First-principles data

HSE06 run on ScIn2Al (P4/mmm), on the lattice of YIn2Al (remark: without LO-TO splitting) finished: maximum zone-center phonon frequency (no LO-TO splitting) = 206 1/cm
r2SCAN+D3(BJ) run on Cu2SiCl6 (R3, No. 146) (remark: without LO-TO splitting) finished: maximum zone-center phonon frequency (no LO-TO splitting) = 391 1/cm
HSEsol run on Li4RaSb2 (R-3m, No. 166), +1% isotropic strain within the (0001) plane (remark: without LO-TO splitting) finished: maximum zone-center phonon frequency (no LO-TO splitting) = 355 1/cm
SevenNet-l3i5 (machine-learned potential) run on TiTa2NbC4 (P4/mmm, No. 123) (remark: without LO-TO splitting) finished: maximum zone-center phonon frequency (no LO-TO splitting) = 666 1/cm
PET-OMat-S (machine-learned potential) run on LaNiSb (F-43m, No. 216) (remark: without LO-TO splitting) finished: maximum zone-center phonon frequency (no LO-TO splitting) = 154 1/cm
PBEsol run on KTe (Pbam), -1.6% biaxial strain in the (001) plane (remark: without LO-TO splitting) finished: maximum zone-center phonon frequency (no LO-TO splitting) = 147 1/cm
r2SCAN+D3(BJ) run on HfTi2S6 (R-3), on the lattice of HfZr2S6 (remark: doubtful: the cells may differ in a second way, such as a distortion that only some of them made, so their differences needn't come from the stated change; without LO-TO splitting) finished: maximum zone-center phonon frequency (no LO-TO splitting) = 329 1/cm
r2SCAN run on BaBiSe3 (Imma) (remark: without LO-TO splitting) finished: maximum zone-center phonon frequency (no LO-TO splitting) = 186 1/cm
r2SCAN run on Ir2InGa (P4/mmm, No. 123) (remark: without LO-TO splitting) finished: maximum zone-center phonon frequency (no LO-TO splitting) = 230 1/cm
PBEsol run on Hf4TaW3Si4 (I-42m), -1.5% biaxial strain in the (001) plane (remark: without LO-TO splitting) finished: maximum zone-center phonon frequency (no LO-TO splitting) = 383 1/cm
r2SCAN run on CaZnO2 (Cmcm, No. 63) (remark: without LO-TO splitting) finished: maximum zone-center phonon frequency (no LO-TO splitting) = 642 1/cm
PET-OMat-S (machine-learned potential) run on Ga2AlInAs3Sb (Cm), +2% biaxial strain in the (100) plane, other dimensions held (remark: without LO-TO splitting) finished: maximum zone-center phonon frequency (no LO-TO splitting) = 313 1/cm
SG4 run on CaMgZn2In (I-4m2, No. 119) (remark: without LO-TO splitting) finished: maximum zone-center phonon frequency (no LO-TO splitting) = 240 1/cm
MACE-MPA-0 (machine-learned potential) run on HfRh2Cu (P4/mmm) (remark: without LO-TO splitting) finished: maximum zone-center phonon frequency (no LO-TO splitting) = 210 1/cm
PBEsol run on antiperovskite Co3CuN (remark: without LO-TO splitting) finished: maximum zone-center phonon frequency (no LO-TO splitting) = 625 1/cm
HSE03 run on magnesium hexafluorosilicate (MgSiF6) (R-3, No. 148) (remark: without LO-TO splitting) finished: maximum zone-center phonon frequency (no LO-TO splitting) = 730 1/cm